* the reaction (CH3)3CNH2* + O* → CH3C(CH2)(CH3)NH2* + OH* on Ru(0001): rev-vdW-DF2 C–H distance in the transition state, breaking bond 1.44 Å, H···O distance in the TS geometry (bond making) 1.22 Å, magnitude of the imaginary vibrational wavenumber at the saddle point, slab kept rigid 1422 1/cm, net Bader charge of the adsorbate at the transition state -0.72 e, zero-point vibrational energy correction to the forward reaction barrier -0.17 eV